According to r²SCAN, a disordered solid solution of LaTiCrAl20 (Fd-3m, No. 227) has a mean nearest-neighbour Ti–Al distance of 2.70 Å and a mean nearest-neighbour Cr–Al distance of 2.67 Å.